[ωB97M-V/SMD//B3LYP-D4] attack of NH2O⁻ on SiF3-CH2SiH3 (a cluster representing SiC or SiCO) with Si–C cleavage in water, 3 extra explicit H2O, [etchant] = 1 M, associative pathway (remark: this method missed its lab check; the change with temperature is unreliable): activation free energy at 80 °C (largest rise from the reactants or any earlier minimum, on or off the pathway) = 129.9 kJ/mol, log10 of the Eyring rate constant per bond (s⁻¹) at 80 °C and 1 M etchant = -6.3
[ωB97M-V/SMD//B3LYP-D4] oxidation of the Si–C bond in low-k OSG (modeled as a Si(OSiH3)(OH)2-CH3 cluster) by H2SO5 in water, 3 extra waters included explicitly, relative to the preassociated etchant at 1 M, multistep oxidation path (remark: this method missed its lab check; the change with temperature is unreliable; probably too high, as this functional overestimates saddles with a long O-O bond): overall free-energy barrier ΔG‡ (80 °C, largest climb from the reactants or any earlier minimum) = 167.5 kJ/mol, log10(k_Eyring/s⁻¹) per bond at 80 °C with 1 mol/L pre-associated etchant = -11.9, overall free-energy barrier ΔG‡ (130 °C, largest climb from the reactants or any earlier minimum) = 177.1 kJ/mol, log10(k_Eyring/s⁻¹) per bond at 130 °C with 1 mol/L pre-associated etchant = -10.0
[ωB97M-V/SMD//B3LYP-D4] Hf–O bond cleavage in Hf(OH)3-OHf(OH)3 (a cluster model of HfO2) by F⁻ in aqueous solution, extra explicit waters: 3, etchant: 1 M, path: new group binds to the metal first (remark: this method missed its lab check; the change with temperature is unreliable; the metal has fewer neighbors than in many solids, so may react far more easily than its film; the metal may hold too few waters; ωB97M-V's barriers on metals are below measured ones; forms with a further bridge, which can be much lower, were left out): overall free-energy barrier ΔG‡ (80 °C, largest climb from the reactants or any earlier minimum) = 60.0 kJ/mol, log10 of the Eyring rate constant per bond (s⁻¹) at 80 °C and 1 M etchant = 4.0
[ωB97M-V/SMD//B3LYP-D4] aqueous cleavage of the Si-O bond of Si(OH)3-OB(OH)2 (a cluster model of borosilicate glass) by F⁻ with NH4⁺, associative reaction path, 1 M etchant as a preformed complex, 3 added explicit waters (remark: this method missed its lab check; the change with temperature is unreliable): overall free-energy barrier ΔG‡ (80 °C, largest climb from the reactants or any earlier minimum) = 60.3 kJ/mol, log10(k_Eyring/s⁻¹) per bond at 80 °C with 1 mol/L pre-associated etchant = 4.0
[ωB97M-V/SMD//B3LYP-D4] aqueous cleavage of the Si-O bond of Si(OSiH3)3-OH (a cluster model of SiO2) by OH⁻ with N(CH3)4⁺, associative reaction path, 1 M etchant as a preformed complex, 3 added explicit waters (remark: this method missed its lab check; the change with temperature is unreliable): overall free-energy barrier ΔG‡ (80 °C, largest climb from the reactants or any earlier minimum) = 66.7 kJ/mol, log10(k_Eyring/s⁻¹) per bond at 80 °C with 1 mol/L pre-associated etchant = 3.0
[ωB97M-V/SMD//B3LYP-D4] aqueous-phase Zr–O bond scission by HF + H3O⁺ in the ZrO2 model cluster Zr(OH)F2-OZr(OH)3, 3 additional explicit water molecules, 1 M preassociated etchant, incoming ligand binds to the metal first (remark: this method missed its lab check; the change with temperature is unreliable; the metal has fewer neighbors than in many solids, so may react far more easily than its film; the metal may hold too few waters; ωB97M-V's barriers on metals are below measured ones; forms with a further bridge, which can be much lower, were left out): overall free-energy barrier ΔG‡ (80 °C, largest climb from the reactants or any earlier minimum) = 55.9 kJ/mol, log10(k_Eyring/s⁻¹) per bond at 80 °C with 1 mol/L pre-associated etchant = 4.6
[ωB97M-V/SMD//B3LYP-D4] aqueous cleavage of the Si-Sb bond of SiH2(OH)-SbH2 (a cluster model of antimony-doped silicon) by F⁻ with NH4⁺, associative reaction path, 1 M etchant as a preformed complex, 3 added explicit waters (remark: this method missed its lab check; the change with temperature is unreliable; the vibrations don't confirm a saddle): overall free-energy barrier ΔG‡ (80 °C, largest climb from the reactants or any earlier minimum) = 50.3 kJ/mol, log10(k_Eyring/s⁻¹) per bond at 80 °C with 1 mol/L pre-associated etchant = 5.4
[ωB97M-V/SMD//B3LYP-D4] aqueous germanium–germanium bond oxidation in the Ge(OH)2F–GeH3 cluster model of Ge with peracetic acid as the oxidant, extra explicit H2O: 3, etchant: 1 mol/L, reaction type: multistep oxidation (remark: this method missed its lab check; the change with temperature is unreliable; probably too high, as this functional overestimates saddles with a long O-O bond; ωB97M-V's barriers for Ge and SiGe are far above those from measured etch rates): overall free-energy barrier ΔG‡ (80 °C, largest climb from the reactants or any earlier minimum) = 119.5 kJ/mol, log10 of the Eyring rate constant per bond (s⁻¹) at 80 °C and 1 M etchant = -4.8
[ωB97M-V/SMD//B3LYP-D4] Ti-O bond breaking by aqueous HF/H3O⁺ etchant in the Ti(OH)3-OSi(OH)3 cluster model of Ti silicate, 3 additional explicit water molecules, 1 M preassociated etchant, incoming ligand binds to the metal first (remark: this method missed its lab check; the change with temperature is unreliable; the metal has fewer neighbors than in many solids, so may react far more easily than its film; the metal may hold too few waters; ωB97M-V's barriers on metals are below measured ones; forms with a further bridge, which can be much lower, were left out): overall free-energy barrier ΔG‡ (80 °C, largest climb from the reactants or any earlier minimum) = 38.5 kJ/mol, log10(k_Eyring/s⁻¹) per bond at 80 °C with 1 mol/L pre-associated etchant = 7.2
[ωB97M-V/SMD//B3LYP-D4] Si–O bond cleavage in Si(OH)2F-OSiH3 (a cluster model of SiO2) by F⁻ in aqueous solution, 4 extra explicit H2O, [etchant] = 1 M, associative pathway (remark: this method missed its lab check; the change with temperature is unreliable): overall free-energy barrier ΔG‡ (80 °C, largest climb from the reactants or any earlier minimum) = 70.3 kJ/mol, log10 of the Eyring rate constant per bond (s⁻¹) at 80 °C and 1 M etchant = 2.5
[ωB97M-V/SMD//B3LYP-D4] the aqueous cleavage of the Si-O bond of Si-OH at a bridgehead of the cage Si(OSiH2O)3SiH (a cluster model of SiO2) by OH⁻, 3 further explicit waters, etchant at 1 mol/L, associative path (remark: this method missed its lab check; the change with temperature is unreliable): overall free-energy barrier ΔG‡ (80 °C, largest climb from the reactants or any earlier minimum) = 70.6 kJ/mol, log10 of the Eyring rate constant per bond (s⁻¹) at 80 °C and 1 M etchant = 2.4
[ωB97M-V/SMD//B3LYP-D4] aqueous cleavage of the Si-Ge bond of SiH-Ge at a corner of a ten-atom cage cut from silicon and capped with H, as on a (111) face, with Si elsewhere (a cluster model of SiGe) by water, 3 additional explicit water molecules, pure water, associative mechanism (remark: this method missed its lab check; the change with temperature is unreliable; rough, as its top isn't a saddle; ωB97M-V's barriers for Ge and SiGe are far above those from measured etch rates): overall free-energy barrier ΔG‡ (80 °C, largest climb from the reactants or any earlier minimum) = 123.9 kJ/mol, log10 of the per-bond transition state theory rate in s⁻¹ at 80 °C in pure H2O = -5.5, overall free-energy barrier ΔG‡ (160 °C, largest climb from the reactants or any earlier minimum) = 135.7 kJ/mol, log10 of the per-bond transition state theory rate in s⁻¹ at 160 °C in pure H2O = -3.4
[ωB97M-V/SMD//B3LYP-D4] the aqueous cleavage of the Si-O bond of SiF3-OSi(OH)3 (a cluster model of SiO2) by OH⁻, 1 further explicit water, etchant at 1 mol/L, associative path (remark: this method missed its lab check; the change with temperature is unreliable; with so few waters the barrier may be far off): overall free-energy barrier ΔG‡ (80 °C, largest climb from the reactants or any earlier minimum) = 89.8 kJ/mol, log10 of the Eyring rate constant per bond (s⁻¹) at 80 °C and 1 M etchant = -0.4
[ωB97M-V/SMD//B3LYP-D4] aqueous Zr–N bond cleavage by H2O in ZrF3-NH2 (oxidized Zr nitride surface cluster), 3 extra explicit H2O, pure water, hydrolysis reaction (remark: this method missed its lab check; the change with temperature is unreliable; the metal has fewer neighbors than in many solids, so may react far more easily than its film; the metal may hold too few waters; ωB97M-V's barriers on metals are below measured ones): overall free-energy barrier ΔG‡ (80 °C, largest climb from the reactants or any earlier minimum) = 47.0 kJ/mol, log10 of the per-bond transition state theory rate in s⁻¹ at 80 °C in pure H2O = 5.9, overall free-energy barrier ΔG‡ (160 °C, largest climb from the reactants or any earlier minimum) = 48.7 kJ/mol, log10 of the per-bond transition state theory rate in s⁻¹ at 160 °C in pure H2O = 7.1
[ωB97M-V/SMD//B3LYP-D4] Ge-H bond cleavage in Ge(GeH3)(SiH3)2-H (SiGe cluster model) by aqueous OH⁻, reactants plus 3 explicit H2O, etchant conc. 1 M, direct non-adduct route (remark: this method missed its lab check; the change with temperature is unreliable; ωB97M-V's barriers for Ge and SiGe are far above those from measured etch rates): overall free-energy barrier ΔG‡ (80 °C, largest climb from the reactants or any earlier minimum) = 143.5 kJ/mol, log10 of the Eyring rate constant per bond (s⁻¹) at 80 °C and 1 M etchant = -8.4
[ωB97M-V/SMD//B3LYP-D4] attack of two HF on the Si-C bond of Si(OH)F2-CH2SiH3 (cluster model for SiC or SiCO) in water, associative reaction path, 1 M etchant as a preformed complex, 3 added explicit waters (remark: this method missed its lab check; the change with temperature is unreliable; B3LYP-D4 and ωB97M-V disagree, so the saddle may be misplaced): overall free-energy barrier ΔG‡ (80 °C, largest climb from the reactants or any earlier minimum) = 143.1 kJ/mol, log10(k_Eyring/s⁻¹) per bond at 80 °C with 1 mol/L pre-associated etchant = -8.3
[ωB97M-V/SMD//B3LYP-D4] the aqueous cleavage of the Si-O bond of Si(OH)2F-OSi(OH)3 (a cluster model of SiO2) by water, no further explicit waters, etchant at 1 mol/L, associative path (remark: this method missed its lab check; the change with temperature is unreliable): overall free-energy barrier ΔG‡ (80 °C, largest climb from the reactants or any earlier minimum) = 133.3 kJ/mol, log10 of the per-bond transition state theory rate in s⁻¹ at 80 °C in pure H2O = -6.8, overall free-energy barrier ΔG‡ (160 °C, largest climb from the reactants or any earlier minimum) = 142.0 kJ/mol, log10 of the per-bond transition state theory rate in s⁻¹ at 160 °C in pure H2O = -4.2
[ωB97M-V/SMD//B3LYP-D4] two-HF cleavage of the B-O bond of the BSG cluster BF2-OSi(OH)3, aqueous phase, associative reaction path, 1 M etchant as a preformed complex, 3 added explicit waters (remark: this method missed its lab check; the change with temperature is unreliable; rough, as its top isn't a saddle): overall free-energy barrier ΔG‡ (80 °C, largest climb from the reactants or any earlier minimum) = 75.0 kJ/mol, log10(k_Eyring/s⁻¹) per bond at 80 °C with 1 mol/L pre-associated etchant = 1.8
[ωB97M-V/SMD//B3LYP-D4] Si–N bond-breaking reaction of Si(NH2)2(OH)-NHSiH3 (a cluster representing silicon nitride) with HF and acetic acid in water, associative reaction path, 1 M etchant as a preformed complex, 3 added explicit waters (remark: this method missed its lab check; the change with temperature is unreliable; probably overstates the barrier, as another protonated group would leave first; ωB97M-V's Si-N barriers are far below those from measured etch rates): overall free-energy barrier ΔG‡ (80 °C, largest climb from the reactants or any earlier minimum) = 27.5 kJ/mol, log10(k_Eyring/s⁻¹) per bond at 80 °C with 1 mol/L pre-associated etchant = 8.8
[ωB97M-V/SMD//B3LYP-D4] combined attack of H3PO4(aq) and H3O⁺(aq) that cleaves the Si–N bond in silicon nitride modeled as the cluster Si(NHSiH3)2(NH2)-NHSiH3, associative reaction path, 1 M etchant as a preformed complex, 3 added explicit waters (remark: this method missed its lab check; the change with temperature is unreliable; ωB97M-V's Si-N barriers are far below those from measured etch rates): overall free-energy barrier ΔG‡ (80 °C, largest climb from the reactants or any earlier minimum) = 42.4 kJ/mol, log10(k_Eyring/s⁻¹) per bond at 80 °C with 1 mol/L pre-associated etchant = 6.6, overall free-energy barrier ΔG‡ (160 °C, largest climb from the reactants or any earlier minimum) = 46.5 kJ/mol, log10(k_Eyring/s⁻¹) per bond at 160 °C with 1 mol/L pre-associated etchant = 7.3
[ωB97M-V/SMD//B3LYP-D4] cleavage of the Si-N bond in Si(NH2)2(OH)-NH2 (Si3N4 cluster model) by aqueous HF in the presence of HCl, associative reaction path, 1 M etchant as a preformed complex, 3 added explicit waters (remark: this method missed its lab check; the change with temperature is unreliable; ωB97M-V's Si-N barriers are far below those from measured etch rates): overall free-energy barrier ΔG‡ (80 °C, largest climb from the reactants or any earlier minimum) = 35.7 kJ/mol, log10(k_Eyring/s⁻¹) per bond at 80 °C with 1 mol/L pre-associated etchant = 7.6
[ωB97M-V/SMD//B3LYP-D4] In–N bond cleavage in InCl2(H2O)-NHIn(OH)2(H2O) (a cluster model of InN) by HCl in aqueous solution, 3 additional explicit water molecules, 1 M preassociated etchant, incoming ligand binds to the metal first (remark: this method missed its lab check; the change with temperature is unreliable; the metal has fewer neighbors than in many solids, so may react far more easily than its film; the metal may hold too few waters; ωB97M-V's barriers on metals are below measured ones; forms with a further bridge, which can be much lower, were left out): overall free-energy barrier ΔG‡ (80 °C, largest climb from the reactants or any earlier minimum) = 67.6 kJ/mol, log10(k_Eyring/s⁻¹) per bond at 80 °C with 1 mol/L pre-associated etchant = 2.9
[ωB97M-V/SMD//B3LYP-D4] the aqueous cleavage of the Si-N bond of SiF3-N(CH3)2 (a cluster model of SiCN) by HF with H3O⁺, 3 further explicit waters, etchant at 1 mol/L, its parts already together, associative path (remark: this method missed its lab check; the change with temperature is unreliable; ωB97M-V's Si-N barriers are far below those from measured etch rates): overall free-energy barrier ΔG‡ (80 °C, largest climb from the reactants or any earlier minimum) = 69.8 kJ/mol, log10(k_Eyring/s⁻¹) per bond at 80 °C with 1 mol/L pre-associated etchant = 2.5
[ωB97M-V/SMD//B3LYP-D4] aqueous cleavage of the Si-O bond of Si(OH)2-O in the ring Si(OH)2O(SiH2O)2 (a cluster model of strained SiO2) by HF2⁻ with NH4⁺, associative reaction path, 1 M etchant as a preformed complex, 3 added explicit waters (remark: this method missed its lab check; the change with temperature is unreliable): overall free-energy barrier ΔG‡ (80 °C, largest climb from the reactants or any earlier minimum) = 66.6 kJ/mol, log10(k_Eyring/s⁻¹) per bond at 80 °C with 1 mol/L pre-associated etchant = 3.0
[ωB97M-V/SMD//B3LYP-D4] Si–Ge bond-breaking reaction in the etching of SiGe by aqueous HF2⁻ with NH4⁺, modeled by the SiH3-GeH3 cluster, associative reaction path, 1 M etchant as a preformed complex, 3 added explicit waters (remark: this method missed its lab check; the change with temperature is unreliable; rough, as its top isn't a saddle; ωB97M-V's barriers for Ge and SiGe are far above those from measured etch rates): overall free-energy barrier ΔG‡ (80 °C, largest climb from the reactants or any earlier minimum) = 89.3 kJ/mol, log10(k_Eyring/s⁻¹) per bond at 80 °C with 1 mol/L pre-associated etchant = -0.3
[ωB97M-V/SMD//B3LYP-D4] Si-Si bond oxidation in an aqueous medium with HO2⁻ as the oxidant (silicon represented by a Si(SiH3)(OH)2-SiH3 cluster), extra explicit H2O: 4, etchant: 1 mol/L, reaction type: multistep oxidation (remark: this method missed its lab check; the change with temperature is unreliable): overall free-energy barrier ΔG‡ (80 °C, largest climb from the reactants or any earlier minimum) = 29.4 kJ/mol, log10 of the Eyring rate constant per bond (s⁻¹) at 80 °C and 1 M etchant = 8.5
[ωB97M-V/SMD//B3LYP-D4] acid-assisted (H3O⁺) Si–N bond breaking by H2O at SiF2-NH in the Si3N4 model ring SiF2NH(SiH2NH)3 in aqueous medium, 3 extra explicit H2O, [etchant] = 1 M, associative pathway (remark: this method missed its lab check; the change with temperature is unreliable; ωB97M-V's Si-N barriers are far below those from measured etch rates): overall free-energy barrier ΔG‡ (80 °C, largest climb from the reactants or any earlier minimum) = 62.7 kJ/mol, log10 of the Eyring rate constant per bond (s⁻¹) at 80 °C and 1 M etchant = 3.6, overall free-energy barrier ΔG‡ (160 °C, largest climb from the reactants or any earlier minimum) = 76.7 kJ/mol, log10 of the Eyring rate constant per bond (s⁻¹) at 160 °C and 1 M etchant = 3.7
[ωB97M-V/SMD//B3LYP-D4] aqueous Ti(OH)3-OTi(OH)3 + H2PO4⁻ reaction (Ti–O cleavage, TiO2 cluster model), extra explicit waters: 3, etchant: 1 M, path: new group binds to the metal first (remark: this method missed its lab check; the change with temperature is unreliable; the metal has fewer neighbors than in many solids, so may react far more easily than its film; the metal may hold too few waters; ωB97M-V's barriers on metals are below measured ones; forms with a further bridge, which can be much lower, were left out): activation free energy at 80 °C (largest rise from the reactants or any earlier minimum, on or off the pathway) = 51.4 kJ/mol, log10 of the Eyring rate constant per bond (s⁻¹) at 80 °C and 1 M etchant = 5.3, activation free energy at 160 °C (largest rise from the reactants or any earlier minimum, on or off the pathway) = 52.2 kJ/mol, log10 of the Eyring rate constant per bond (s⁻¹) at 160 °C and 1 M etchant = 6.7
[ωB97M-V/SMD//B3LYP-D4] aqueous oxidation of the Si-C bond of Si(OSiH3)2(OH)-CH3 (a cluster model of a low-k organosilicate) by peracetic acid, extra explicit H2O: 3, etchant: 1 mol/L, reaction type: multistep oxidation (remark: this method missed its lab check; the change with temperature is unreliable; probably too high, as this functional overestimates saddles with a long O-O bond): overall free-energy barrier ΔG‡ (80 °C, largest climb from the reactants or any earlier minimum) = 171.2 kJ/mol, log10 of the Eyring rate constant per bond (s⁻¹) at 80 °C and 1 M etchant = -12.5
[ωB97M-V/SMD//B3LYP-D4] HF-assisted hydrolysis of the Si–O bond in the SiO2 cluster model Si(OH)2F-OSi(OH)3 in aqueous solution, 3 extra explicit H2O, [etchant] = 1 M, associative pathway (remark: this method missed its lab check; the change with temperature is unreliable): overall free-energy barrier ΔG‡ (80 °C, largest climb from the reactants or any earlier minimum) = 74.1 kJ/mol, log10 of the Eyring rate constant per bond (s⁻¹) at 80 °C and 1 M etchant = 1.9
[ωB97M-V/SMD//B3LYP-D4] aqueous oxidation of the Ge-Si bond of Ge(OH)2-Si on an edge of a ten-atom cage cut from silicon and capped with H, as on a (100) face, with Si elsewhere (a cluster model of SiGe) by H2O2, extra explicit H2O: 3, etchant: 1 mol/L, reaction type: multistep oxidation (remark: this method missed its lab check; the change with temperature is unreliable; ωB97M-V's barriers for Ge and SiGe are far above those from measured etch rates): overall free-energy barrier ΔG‡ (80 °C, largest climb from the reactants or any earlier minimum) = 95.6 kJ/mol, log10 of the Eyring rate constant per bond (s⁻¹) at 80 °C and 1 M etchant = -1.3
[ωB97M-V/SMD//B3LYP-D4] silicon nitride wet-etch step in which aqueous F⁻ with NH4⁺ breaks the Si-N bond of the model cluster Si(NH2)2(OH)-NH2, associative reaction path, 1 M etchant as a preformed complex, 3 added explicit waters (remark: this method missed its lab check; the change with temperature is unreliable; ωB97M-V's Si-N barriers are far below those from measured etch rates): overall free-energy barrier ΔG‡ (80 °C, largest climb from the reactants or any earlier minimum) = 38.5 kJ/mol, log10(k_Eyring/s⁻¹) per bond at 80 °C with 1 mol/L pre-associated etchant = 7.2